- chalcopyrite silver aluminium diselenide (I-42d), under 1.5 GPa: PBEsol (remark: without LO-TO splitting) highest optical phonon frequency at Γ 362 cm-1
- Cr6N (P-31m), keeping the Cr6O lattice: HSE06 (remark: without LO-TO splitting) highest optical phonon frequency at Γ 674 cm-1
- Sc3Ga2Al2N7 (R-3m): r2SCAN (remark: without LO-TO splitting) highest optical phonon frequency at Γ 754 cm-1
- RhCuAl4 (R-3m): PET-MAD-S 1.6 (machine-learned potential) (remark: without LO-TO splitting) highest optical phonon frequency at Γ 292 cm-1